Simulation summary

crystal & case & functional & remark & transition level above valence band of amorphous Al2O3 (+2/0) [eV] \\
\hline
O-vacancy defect near the interface of an amorphous Al$_{2}$O$_{3}$ film on amorphous SiO$_{2}$ & 3.1 Å into the amorphous SiO2 from interface 1, at a site bonded to 2 Si & r2SCAN meta-GGA & one site in one model; includes a wider rearrangement of the stack; the same calculation in HSE06 missed its lab check & 1.09 \\